Ga₃SbN₄ (space group P4̄3m, No. 215) was studied in GFN1-xTB (tight binding), where its atomic volume equals 13.6 Å³ per atom.
Within DFT-PBEsol, L12 Pt₃Ag is found to have an incompressibility of 241 GPa.
Within r2SCAN+rVV10, WReO₆ (space group Pmma, No. 51) is found to have a computed Eg of 0.00 eV.
Within DFT-PBEsol, TaNbO₅ (space group P2/m, No. 10) ((100) biaxial strain, ε = -1%) is found to have a longest Ta bond length in the first coordination shell of 2.053 angstrom and an ε⊥ (normal to the (100) plane) of -0.042 %.